[r²SCAN linear response, mean field] K2NiI2Br2 [I4/mmm]: mean-field Néel temperature by linear response = 542 K
[r²SCAN linear response, mean field] thiospinel CoRh2S4: mean-field Néel temperature by linear response = 333 K
[r²SCAN linear response, mean field] GeO6Sr2Tc [P4/mmm, #123]: mean-field Néel temperature by linear response = 1279 K